Simulation summary

| crystal | symmetry | theory | remark | excess enthalpy over a mechanical mixture of R-3 CdNSe₃ and R-3 CdNS₃ [meV per atom] |
|---|---|---|---|---|
| Cd₂N₂SeS₅ | P1 | optB88-vdW | doubtful: it includes the strain energy of another functional's geometry | -1.252 |